compound	space group	system	theory	remark	result
sapphire (Al<sub>2</sub>O<sub>3</sub>)	-	vanadium interstitial, in the lowest form on its migration path	r²SCAN	not checked against measurements	relaxation volume (charge +2, Fermi level at the valence band top) 14.3 Å³; relaxation volume (charge +2, Fermi level at the conduction band bottom) 30.2 Å³
wurtzite GaN	P63mc	Ca on Ga's site next to Ca on Ga's site, in its lowest form at each charge	DD-r2SCAN	the pair may not be bound; not checked against measurements	relaxation volume (charge -2, Fermi level at the valence band top) 22.7 Å³; relaxation volume (charge -2, Fermi level at the conduction band bottom) 10.6 Å³; slope of the formation energy with tensile biaxial strain in the (001) plane (charge -2, Fermi level at the valence band top) -500 meV/%; slope of the formation energy with tensile strain under uniaxial stress along [100] (charge -2, Fermi level at the valence band top, minimum over orientations) -171 meV/%; slope of the formation energy with tensile strain under uniaxial stress along [100] (charge -2, Fermi level at the valence band top, maximum over orientations) -167 meV/%
2H-AlN	-	O–Ca complex (ON–CaAl), in its lowest form at each charge	r²SCAN	not checked against measurements	relaxation volume (charge +1, Fermi level at the valence band top) 10.5 Å³; relaxation volume (charge +1, Fermi level at the conduction band bottom) 17.2 Å³; slope of the formation energy with tensile biaxial strain in the (001) plane (charge +1, Fermi level at the valence band top) -154 meV/%; slope of the formation energy with tensile strain under uniaxial stress along [100] (charge +1, Fermi level at the valence band top, minimum over orientations) -66 meV/%; slope of the formation energy with tensile strain under uniaxial stress along [100] (charge +1, Fermi level at the valence band top, maximum over orientations) -35 meV/%
cubic InP	F-43m	vacancy–Be complex (VIn–BeIn), in the lowest form on its migration path	PBEsol	the pair may not be bound; the same calculation in r2SCAN missed its lab check	relaxation volume (charge -4, Fermi level at the valence band top) -47.2 Å³; relaxation volume (charge -4, Fermi level at the conduction band bottom) -98.6 Å³
4H-SiC	P6<sub>3</sub>mc	H–N complex (H<sub>i</sub>–N<sub>C</sub>), in its lowest form at each charge	r²SCAN	the pair may not be bound; not checked against measurements	relaxation volume (charge +2, Fermi level at the valence band top) 0.2 Å³; relaxation volume (charge +2, Fermi level at the conduction band bottom) 0.9 Å³; slope of the formation energy with tensile biaxial strain in the (001) plane (charge +2, Fermi level at the valence band top) -70 meV/%; slope of the formation energy with tensile strain under uniaxial stress along [100] (charge +2, Fermi level at the valence band top, minimum over orientations) -67 meV/%; slope of the formation energy with tensile strain under uniaxial stress along [100] (charge +2, Fermi level at the valence band top, maximum over orientations) -6 meV/%
monoclinic HfO<sub>2</sub>	P2<sub>1</sub>/c	Sn–Lu complex (SnHf–LuHf), in its lowest form at each charge	DD-r2SCAN	not checked against measurements	relaxation volume (charge +1, Fermi level at the valence band top) 7.9 Å³; relaxation volume (charge +1, Fermi level at the conduction band bottom) 9.2 Å³
diamond cubic Si	Fd-3m	Pt on Si's site next to Zn on Si's site, in its lowest form at each charge	DD-r2SCAN	-	relaxation volume (charge -1, Fermi level at the valence band top) 0.0 Å³; relaxation volume (charge -1, Fermi level at the conduction band bottom) 2.7 Å³; slope of the formation energy with tensile biaxial strain in the (001) plane (charge -1, Fermi level at the valence band top, minimum over orientations) -36 meV/%; slope of the formation energy with tensile biaxial strain in the (001) plane (charge -1, Fermi level at the valence band top, maximum over orientations) 18 meV/%; slope of the formation energy with tensile strain under uniaxial stress along [110] (charge -1, Fermi level at the valence band top, minimum over orientations) -74 meV/%; slope of the formation energy with tensile strain under uniaxial stress along [110] (charge -1, Fermi level at the valence band top, maximum over orientations) 40 meV/%
α-quartz SiO<sub>2</sub>	P3<sub>2</sub>21	S–S complex (SO–SO), in its lowest form at each charge	HSE06	depends on the cell's size; not checked against measurements	relaxation volume (charge +2, Fermi level at the valence band top) 12.1 Å³; relaxation volume (charge +2, Fermi level at the conduction band bottom) 45.8 Å³; slope of the formation energy with tensile biaxial strain in the (001) plane (charge +2, Fermi level at the valence band top) -91 meV/%; slope of the formation energy with tensile strain under uniaxial stress along [100] (charge +2, Fermi level at the valence band top, minimum over orientations) -45 meV/%; slope of the formation energy with tensile strain under uniaxial stress along [100] (charge +2, Fermi level at the valence band top, maximum over orientations) -41 meV/%
diamond (C)	-	Sn–N complex (SnC–NC), in its lowest form at each charge	HSE06	-	relaxation volume (charge +1, Fermi level at the valence band top) 15.9 Å³; relaxation volume (charge +1, Fermi level at the conduction band bottom) 16.8 Å³; slope of the formation energy with tensile biaxial strain in the (001) plane (charge +1, Fermi level at the valence band top) -823 meV/%; slope of the formation energy with tensile strain under uniaxial stress along [110] (charge +1, Fermi level at the valence band top, minimum over orientations) -422 meV/%; slope of the formation energy with tensile strain under uniaxial stress along [110] (charge +1, Fermi level at the valence band top, maximum over orientations) -393 meV/%
periclase (MgO)	-	Li–Li complex (LiMg–LiMg), in its lowest form at each charge	HSE06	not checked against measurements	relaxation volume (charge 0) 1.2 Å³
TaSi<sub>2</sub>	P6<sub>2</sub>22	C bound to the Ta vacancy, C next to 4 Si	r²SCAN	rough, from a coarse k-mesh	relaxation volume -0.6 Å³
TiSi2	Cmcm	He trapped at a vacancy of Si, the lowest of the inequivalent Si sites, He next to 6 Ti and 6 Si	r²SCAN	rough, from a coarse k-mesh	relaxation volume 0.8 Å³
α-Ge	-	N–Ga complex (NGe–GaGe), in its lowest form at each charge	r²SCAN	-	relaxation volume (charge -1, Fermi level at the valence band top) -21.8 Å³; relaxation volume (charge -1, Fermi level at the conduction band bottom) -29.2 Å³; slope of the formation energy with tensile biaxial strain in the (001) plane (charge -1, Fermi level at the valence band top) 127 meV/%; slope of the formation energy with tensile strain under uniaxial stress along [110] (charge -1, Fermi level at the valence band top, minimum over orientations) 54 meV/%; slope of the formation energy with tensile strain under uniaxial stress along [110] (charge -1, Fermi level at the valence band top, maximum over orientations) 71 meV/%
cubic In<sub>2</sub>O<sub>3</sub>	-	F–Hf complex (F<sub>i</sub>–Hf<sub>In</sub>), in its lowest form at each charge	HSE06	not checked against measurements	relaxation volume (charge 0) 4.9 Å³; slope of the formation energy with tensile biaxial strain in the (001) plane (charge 0, minimum over orientations) -59 meV/%; slope of the formation energy with tensile biaxial strain in the (001) plane (charge 0, maximum over orientations) -49 meV/%; slope of the formation energy with tensile strain under uniaxial stress along [110] (charge 0, minimum over orientations) -42 meV/%; slope of the formation energy with tensile strain under uniaxial stress along [110] (charge 0, maximum over orientations) 4 meV/%
IrSi	Pnma	Ar interstitial (Ar<sub>i</sub>), most stable site, Ar next to 4 Ir and 5 Si, host Si/Ir displaced off the lattice sites	r²SCAN	rough, from a coarse k-mesh	relaxation volume 30.3 Å³
zinc-blende GaAs	F-43m	substitutional Ca impurity at the Ga site (CaGa), in its lowest form at each charge	DD-r2SCAN	-	relaxation volume (charge -1, Fermi level at the valence band top) 21.4 Å³; relaxation volume (charge -1, Fermi level at the conduction band bottom) 3.1 Å³; slope of the formation energy with tensile biaxial strain in the (001) plane (charge -1, Fermi level at the valence band top) -115 meV/%; slope of the formation energy with tensile strain under uniaxial stress along [110] (charge -1, Fermi level at the valence band top) -56 meV/%